Computed values

[r2SCAN on r2SCAN+rVV10 geometries] HfSiO4 in non-crystalline form, reaction Si-O + CH3OH → Si-OCH3 + H-O of one molecule with one Si-O bond, at one 1.59 Å bond picked for a low product, with the attacked Si bonded to 4 O, and the leaving O to 1 Si and 1 Hf at an angle of 103° to the bond (remark: the same calculation in r2SCAN+rVV10 missed its lab check on reaction energies; a learned potential made the glass; other bonds change too; the search is unsure in glasses with a metal): product-state energy with the free molecule plus empty glass as the zero of energy (negative = more stable) = -0.59 eV
[r2SCAN molecular dynamics] hydroxylated monoclinic HfO2(001), with 7.6 bridging OH per nm², recoil ejection of Hf from the surface, kick along the outward normal to the Hf atom, which has 6 Hf-O bonds to the surface and lies 1.70 Å below the highest atom, 1.06 nm² cell at 0 K, one trajectory after a recoil of 12.63 eV, the departing fragment being the kicked atoms with any ligands that hung on them, less any that have broken away (remark: may be off, as the trajectory didn't conserve energy well): rise of the departing fragment at 199.25 fs = 3.51 angstrom, rise of the departing fragment at 249.91 fs = 4.01 angstrom, rise of the departing fragment at 318.91 fs = 4.50 angstrom, rise of the departing fragment at 383.41 fs = 5.01 angstrom, rise of the departing fragment at 449.41 fs = 5.51 angstrom, rise of the departing fragment at 528.91 fs = 6.00 angstrom
[rev-vdW-DF2] Ta(CH3O)4(NH2)* + CH3OH* formation from Ta(CH3OH)(CH3O)4(NH2)* on the (10-11) plane of ε-TaN with a terminating N layer (remark: this method puts whole depositions too far uphill; a bond is so stretched that an adsorbate may be little more than its pieces): energy of reaction with all species adsorbed separately = -1.32 eV
[r2SCAN+rVV10] SiH2(NEt2)2 adsorbed on hydroxylated β-Ga2O3(010), with 5.8 terminal OH and 5.8 bridging OH per nm², coverage 0.49 per nm², intact (remark: not checked against measurements; at best metastable, as a reacted form is lower in r2SCAN+rVV10): electronic adsorption energy ΔE_ads, exothermic negative = -1.16 eV
[r2SCAN molecular dynamics] amorphous SiO2 bearing F, in a rearranged configuration, one impact of a neutral 15 eV Ar atom, incident along the normal, aimed at a point 0.1 Å from the highest atom, which is F, on a line that passes 0.10 Å from F 0.8 Å above the top and 1.02 Å from Si 0.4 Å below the top, slab at 0 K, depths below the host's highest atom, negative above it (remark: one trajectory, not a mean; a learned potential made the glass): projectile depth d(t = 1.3 fs) = -4.08 angstrom, projectile depth d(t = 8.9 fs) = -3.43 angstrom, projectile depth d(t = 16.7 fs) = -2.79 angstrom, projectile depth d(t = 24 fs) = -2.29 angstrom, projectile depth d(t = 28.1 fs) = -2.11 angstrom, projectile depth d(t = 69.5 fs) = -1.56 angstrom
[DFT-HSE06] monoclinic ZrO2 (space group P21/c), interstitial Mo (remark: a lower state may be missing; less sure for a partly filled d or f shell; a charge may not be stable; the host's gap may be too narrow; this method missed its lab check): E(-1/-2) - E_VBM = 5.08 eV, E_CBM - E(-1/-2) = 0.21 eV
[r2SCAN+rVV10] polar orthorhombic (Pca21) Hf0.5Zr0.5O2 with Sc on 9.38% of the cation sites and V on 9.38% of the cation sites, stress-free, one quasi-random Hf13Zr13Sc3V3O64 cell, uniform polarization reversal through the tetragonal structure: VTS per cation = 33.22 Å³, calculated band gap Eg (at the transition state) = 2.3 eV
[DFT-r2SCAN] titanium on Al sites in the Al3Sc(111) / N-terminated WC-type TaN(0001) coincidence interface, one solute atom per 0.87 nm², matched at 1:4 surface cells, rotated by 0°, TaN strained by -1.6% and -1.6% (remark: this method missed its lab check; an idealized interface, with no sites tried inside the TaN; a lower, rearranged form isn't counted; may not be fully relaxed; the conductor would break within itself first; the fracture surfaces are metastable): Δ(2γ_int) per solute atom in the Rice-Wang model, solute on the TaN fracture surface (negative = embrittling) = -2.60 eV, ΔW_sep/A, solute on the TaN fracture surface = -0.48 J m-2
[detailed balance with unit sticking on r2SCAN+rVV10//rev-vdW-DF2] Hdmap adsorbed on Al/Cu-terminated θ-CuAl2(101), Hdmap: 1-dimethylamino-2-propanol (remark: the same calculation in rev-vdW-DF2 missed its lab check on binding energies): desorption rate constant at 200 °C, log10(k/s⁻¹) = 1.7, desorption rate constant at 300 °C, log10(k/s⁻¹) = 4.6, desorption rate constant at 400 °C, log10(k/s⁻¹) = 6.5
[DFT-r2SCAN] wurtzite BeO (space group P63mc), Va_O, net spin 1 μB at charge +1 and 0 μB at charge 0 (remark: such values missed their lab check): emission bandwidth at 0 K for electron capture by a center of charge +1 = 0.91 eV, luminescence band width at 0 K for capture of a hole by the defect with charge 0 = 0.96 eV
[RPBE//rev-vdW-DF2] reaction Ru(Me-amd)2(CO)2(g) + 4 HCOOH(g) → Ru(s) + 4 HCN(g) + 10 CO(g) + 11 H2(g), Me-amd: N,N'-dimethylacetamidinate (remark: this method missed its lab check, putting depositions too far uphill): reaction Gibbs energy at 200 °C with all gaseous species at partial pressures of 1 bar = -0.11 eV
[DLPNO-CCSD(T)/CBS//B3LYP-D4 plus ωB97M-V/SMD solvation] Si–Si cleavage step in silicon wet etching by aqueous HF2⁻ with NH4⁺ (cluster model SiF3-SiH3), 3 further explicit waters, etchant at 1 mol/L, its parts already together, associative path (remark: this method missed its lab check; the change with temperature is unreliable): log10(k_Eyring/s⁻¹) per bond at 80 °C with 1 mol/L pre-associated etchant = 2.0
[r2SCAN+rVV10] clean Rh(111), C atom (in CH3; bonded to 3 H, and to 2 Rh of the surface) of the adsorbed product of the step OMe* → O* + CH3* (earlier: OMe is adsorbed alone), coverage 1.01 per nm² (remark: the product may have lower forms): minimum C–H bond length = 1.09 angstrom, longest C–H bond length = 1.14 angstrom, shortest C(adsorbate)–Rh(surface) bond length = 2.10 angstrom, longest C–Rh bond length to the surface = 2.36 angstrom, height above the topmost non-hydrogen atom of the adsorbate-free surface = 1.9 angstrom
[DFT-r2SCAN] luzonite-type Ga0.75Al0.25As, Rh_Al, an ordered alloy (remark: this charge state isn't settled): nearest-neighbor Rh-As distance (charge state 0) = 2.38 angstrom, rhodium displacement from the lattice site in the 0 charge state = 0.25 angstrom, nearest-neighbor Rh-As distance (charge state -1) = 2.42 angstrom, rhodium displacement from the lattice site in the -1 charge state = 0.01 angstrom
[r2SCAN+rVV10//rev-vdW-DF2] step NH3* + F* -> NH2* + HF* over Ni/Si-terminated NiSi(010), axes b < a < c (remark: not checked against measurements): energy of reaction with all species adsorbed separately = 1.72 eV
[DFT-r2SCAN] C replacing O, plus added F, near the interface of an amorphous SiO2 layer on amorphous InGaZnO4, 4.0 Å into the amorphous InGaZnO4 from interface 1 (remark: one site in one model; shallow levels aren't counted; includes a wider rearrangement of the stack): thermodynamically stable charge state for all Fermi levels in the gap of amorphous InGaZnO4 = 5 e
[DFT-r2SCAN] monolayer TiOF2 in the NbOI2 structure, in a form with the cell's two metals shifted opposite ways, on the polar form's lattice (remark: not checked against measurements; the polar form is unstable): relative energy vs. the polar state = -41.51 meV per 8-atom cell
[DFT-HSE06] zincite (ZnO), P_O, net spin 0 μB at charge +1 and 1 μB at charge 0 (remark: one charge is never the lowest (negative U); a lower electronic state was found; such values missed their lab check): lattice relaxation energy in charge state +1, starting from the relaxed structure of charge state 0 = 1.19 eV
[DD-PBE0 on HSE06 geometries] zinc-blende GaAs, Be_Ga-Va_As complex, charge -1, spin 1/2, about Cs symmetry, nucleus: Be with 3 As at 2.20 to 2.21 Å, part of the defect, 4.31 Å from the atom with the most spin (remark: this charge is never the stable one): ⁹Be isotropic hyperfine interaction constant a = -0.06 MHz, ⁹Be dipolar HFC constant A_dip (A∥ = A_iso + 2A_dip) = -0.08 MHz, CQ(⁹Be) = 1.68 MHz, N↑ − N↓ in the atom's Voronoi cell = 0.003 electrons
[DFT-r2SCAN] amorphous indium gallium oxide with an atomic In:Ga ratio of 1:1, O atom (bonded to 1 In and 2 Ga; 1.54 Å from the defect) at interstitial H (charge -1; as a hydroxyl; nearest metals Ga at 2.3 Å, In at 2.6 Å, In at 2.7 Å, Ga at 2.7 Å and Ga at 2.7 Å) (remark: such values missed their lab check; a learned potential made the glass; metals trap two of the electrons, and in HSE06 such forms are almost never as stable as charge +1; includes a lasting rearrangement of the glass): ¹⁷O C_Q = 4.45 MHz, asymmetry ηQ of the quadrupole coupling tensor = 0.35
[HSE06 on r2SCAN geometries] amorphous gallium zinc oxide with an atomic Ga:Zn ratio of 1:5, O atom (bonded to 1 Ga and 3 Zn; 2.81 Å from the defect) at an O vacancy with one H 2.1 Å away (charge -1; as H on metal; the missing O was bonded to 1 Ga and 2 Zn; the metals nearest to the vacant site are Ga at 1.4 Å, Zn at 1.7 Å, Zn at 1.7 Å, Zn at 2.9 Å and Ga at 3.2 Å) (remark: such values missed their lab check; a learned potential made the glass; metals trap two of the electrons, and in HSE06 such forms are almost never as stable as charge +1): ¹⁷O C_Q = -2.80 MHz
[r2SCAN+rVV10 on rescaled r2SCAN geometries] cubic Pd (space group Fm-3m), P trapped at a vacancy (remark: not checked against measurements; run without spin, though r2SCAN would give the crystal moments): log₁₀ cv for 50% P trapping at 100 °C (cv in vacancies per host atom) = -17.7, log₁₀ cv for 50% P trapping at 400 °C (cv in vacancies per host atom) = -10.7, log₁₀ cv for 50% P trapping at 800 °C (cv in vacancies per host atom) = -7.4
[TASK on r2SCAN+rVV10 geometries] γ-InSe (R3m) with Br on 6.25% of the Se sites (1.1×10²¹ cm⁻³), bulk layered crystal, periodic array of neutral dopants, site beside 3 In (in its layer's upper half, along z), at the undoped r2SCAN+rVV10 lattice, site symmetry 3m, no spin-orbit coupling (remark: not checked against measurements; another form is close in energy, and other methods may prefer it; its carriers are neither clearly free nor bound): change in energy on doping of the lowest minority-spin level arising from the splitting of the conduction band edge = -0.082 eV, spectral weight of the lowest level of the split conduction band edge (minority spin) = 79 %, change in energy with doping of the next-to-lowest level split from the bottom of the conduction band, for minority spin = 0.290 eV, minority-spin spectral weight of the second-lowest CBM sublevel = 19 %
[DFT-HSE06] zinc-blende CdS (space group F-43m), Mn on Cd's site, with the pure elements as reservoirs (remark: a hybrid suits this metal reservoir poorly; not checked against measurements): ΔHf (EF = E_VBM + Eg/2) = -1.35 eV, energetically most favorable charge state, Fermi level halfway between VBM and CBM = 0.00 e, energy of formation for net charge 0 with the electron chemical potential at the VBM = -1.35 eV